| compound | space group | theory | result |
|---|---|---|---|
| Ni2PdSi4 | R-3m | DFT-r2SCAN | mass per unit volume 5.88 g cm⁻³; signed distance to the hull of all other phases (positive above) 23 meV per atom; cohesive energy per atom 5.00 eV atom⁻¹; D(E$_F$) 0.24 per eV per atom |
| Gd$_2$W$_4$O$_{15}$ | P2$_1$/c | r2SCAN+rVV10 | formation enthalpy -2.72 eV atom⁻¹ |